Computed values

Crystal; Symmetry; System; Method; 100 × F_cubic/F_harmonic at classical thermal displacements; 4ph percentage of the scattering rate of heat-carrying modes; Percentage of lattice thermal conductivity from wave-like tunnelling
Ge2TeSe; Pm; at 300 K; r2SCAN+rVV10; 23; 9; 4
H2LiNSr2; Pnma, orthorhombic; T = 300 K; r2SCAN meta-GGA; 20; 8; 8
lead zirconium oxide PbZrO4; I4_1md, tetragonal; T = 300 K; r2SCAN meta-GGA; 16; 6; 5
K2PdCl4; P4/mmm; at 300 K; r2SCAN+rVV10; 24; 13; 12
Cd4TeSe3; P-43m; at 300 K; r2SCAN+rVV10; 24; 33; 3
zircon-type lutetium orthophosphate; I4_1/amd, tetragonal; T = 600 K; r2SCAN meta-GGA; 18; 9; 6
CrFeO4Zn spinel; Imma, orthorhombic; T = 600 K; r2SCAN+U; 22; 9; 5
chromium diselenide (CrSe2); R3m, rhombohedral; T = 300 K; r2SCAN+rVV10; 17; 3; 0.00
FeInO6Te; P4_2nm, tetragonal; T = 300 K; r2SCAN+U; 13; 3; 3
Ca4P2Te; Fd-3m, cubic; T = 300 K; r2SCAN+rVV10; 21; 5; 11
CmHCl2; R3m, rhombohedral; T = 300 K; r2SCAN+rVV10; 18; 5; 0.00
intermetallic PdSn4; Ccce, orthorhombic; T = 300 K; r2SCAN meta-GGA; 27; 10; 8
η-Mn3N2; I4/mmm; at 300 K; r2SCAN meta-GGA; 17; 12; 1
La3AgSnS7; P63; at 600 K; r2SCAN meta-GGA; 26; 14; 25
GeNaO4Tb; Pnma, orthorhombic; T = 600 K; r2SCAN meta-GGA; 22; 10; 19
gallium aluminum sulfide GaAlS3; Cc, monoclinic; T = 600 K; r2SCAN meta-GGA; 24; 18; 5